First-principles data

DFT-r2SCAN run on cubic CaNi3B in Pm-3m finished: mass density = 6.01 g cm⁻³, formation energy ΔE_cp relative to the most competing phases = 142 meV per atom, cohesion energy = 4.63 eV atom⁻¹, N(E_F) = 0.46 per eV per atom
r2SCAN+U run on rhombohedral Li2TiMoO6 in R3 finished: V/N = 10.0 Å³/atom
Boltzmann equation in r2SCAN+U run on Cs2TlCu3O3 in I-4, temperature: 300 finished: r2SCAN+U BTE mode-averaged phonon linewidth normalized by frequency at 300 K = 9.40 %
r2SCAN, without spin-orbit coupling, over all directions run on TlTa3O8F2 in Cmmm finished: CBM effective mass = 0.26 mₑ
DFT-r2SCAN run on monoclinic PtSnO4 in P2/c finished: shear modulus G = 90 GPa, tensile modulus = 238 GPa
r2SCAN+DMFT at 600 K with no U on the anions, paramagnetic run on K2NiF4-type distrontium ruthenate, double counting: following, bands: r2scan, kelvin: 600, wavelength: 633 finished: energy of the lowest-lying plasmon mode within DMFT (polarisation-averaged or polarised along the best-conducting direction) = 1.60 eV
DFT-PBEsol run on V2BS in P63/mmc finished: magnetization M = 0.00 μ_B/atom
r2SCAN+D4 run on Li3Se4 in C2/m finished: mass density = 3.63 g cm⁻³, formation energy ΔE_cp relative to the most competing phases = 84 meV per atom